Calculated properties

| crystal | space group | functional | result |
|---|---|---|---|
| tetragonal Ga12 Mg3 Pd1 | P4/mmm, No. 123 | r2SCAN | average atomic basin volume of magnesium from Bader analysis 6.3 Å3; average atomic basin volume of palladium from Bader analysis 18.4 Å3; average atomic basin volume of gallium from Bader analysis 20.0 Å3 |
| tetragonal Ga1 La1 Pd2 Si1 | P4/nmm, No. 129 | r2SCAN | average atomic basin volume of lanthanum from Bader analysis 21.1 Å3; average atomic basin volume of palladium from Bader analysis 20.8 Å3; average atomic basin volume of gallium from Bader analysis 16.3 Å3; average atomic basin volume of silicon from Bader analysis 15.6 Å3 |
| cubic Co6 Pt1 Sc12 | Im$\bar{3}$, No. 204 | r2SCAN | average atomic basin volume of scandium from Bader analysis 13.4 Å3; average atomic basin volume of cobalt from Bader analysis 23.2 Å3; average atomic basin volume of platinum from Bader analysis 39.6 Å3 |
| tetragonal Au12 Mg3 Mn1 | P4/mmm, No. 123 | r2SCAN | average atomic basin volume of magnesium from Bader analysis 5.6 Å3; average atomic basin volume of manganese from Bader analysis 11.2 Å3; average atomic basin volume of gold from Bader analysis 20.6 Å3 |
| La2Rh3AgGe4 | P-4m2 | r2SCAN | average atomic basin volume of lanthanum from Bader analysis 21.3 Å3; average atomic basin volume of rhodium from Bader analysis 20.4 Å3; average atomic basin volume of silver from Bader analysis 18.9 Å3; average atomic basin volume of germanium from Bader analysis 17.3 Å3 |
| tetragonal Ga6 Pu1 | P4/nbm, No. 125 | r2SCAN | average atomic basin volume of plutonium from Bader analysis 22.6 Å3; average atomic basin volume of gallium from Bader analysis 18.8 Å3 |
| monoclinic Ga1 Sb1 Y4 | C2/c, No. 15 | r2SCAN | average atomic basin volume of yttrium from Bader analysis 23.2 Å3; average atomic basin volume of gallium from Bader analysis 34.1 Å3; average atomic basin volume of antimony from Bader analysis 44.5 Å3 |
| hexagonal Ca1 P2 Sr1 | P$\bar{6}$2m, No. 189 | r²SCAN+rVV10 | average atomic basin volume of strontium from Bader analysis 19.9 Å3; average atomic basin volume of calcium from Bader analysis 14.8 Å3; average atomic basin volume of phosphorus from Bader analysis 34.6 Å3 |
| monoclinic Ba2 Si1 Zn1 | P2$_1$/m, No. 11 | r2SCAN | average atomic basin volume of barium from Bader analysis 33.3 Å3; average atomic basin volume of zinc from Bader analysis 31.2 Å3; average atomic basin volume of silicon from Bader analysis 39.1 Å3 |
| Ca4SbNSe | Cmcm | r²SCAN+rVV10 | average atomic basin volume of calcium from Bader analysis 14.3 Å3; average atomic basin volume of antimony from Bader analysis 52.5 Å3; average atomic basin volume of nitrogen from Bader analysis 18.5 Å3; average atomic basin volume of selenium from Bader analysis 43.0 Å3 |
| trigonal Al2 Mg1 Sr1 Zn2 | P$\bar{3}$m1, No. 164 | r2SCAN | average atomic basin volume of strontium from Bader analysis 20.7 Å3; average atomic basin volume of magnesium from Bader analysis 6.5 Å3; average atomic basin volume of zinc from Bader analysis 28.5 Å3; average atomic basin volume of aluminum from Bader analysis 21.9 Å3 |
| hexagonal Mo1 Se2 Te4 W2 | P$\bar{6}$m2, No. 187 | r²SCAN+rVV10 | average atomic basin volume of tungsten from Bader analysis 16.4 Å3; average atomic basin volume of molybdenum from Bader analysis 14.7 Å3; average atomic basin volume of tellurium from Bader analysis 30.8 Å3; average atomic basin volume of selenium from Bader analysis 25.7 Å3 |
| Y8Ge3BiTe4 | R-3m | r²SCAN+rVV10 | average atomic basin volume of yttrium from Bader analysis 16.8 Å3; average atomic basin volume of germanium from Bader analysis 36.4 Å3; average atomic basin volume of bismuth from Bader analysis 41.2 Å3; average atomic basin volume of tellurium from Bader analysis 41.4 Å3 |
| La6AlGe2 | Immm | r2SCAN | average atomic basin volume of lanthanum from Bader analysis 30.2 Å3; average atomic basin volume of aluminum from Bader analysis 39.9 Å3; average atomic basin volume of germanium from Bader analysis 30.1 Å3 |
| monoclinic Mn1 O4 Te1 | P2/c, No. 13 | r²SCAN+U | average atomic basin volume of manganese from Bader analysis 9.7 Å3; average atomic basin volume of tellurium from Bader analysis 9.0 Å3; average atomic basin volume of oxygen from Bader analysis 13.0 Å3 |
| monoclinic Cl12 Mn5 Pb1 | C2/m, No. 12 | r²SCAN+U+rVV10 | average atomic basin volume of lead from Bader analysis 22.9 Å3; average atomic basin volume of manganese from Bader analysis 11.5 Å3; average atomic basin volume of chlorine from Bader analysis 29.3 Å3 |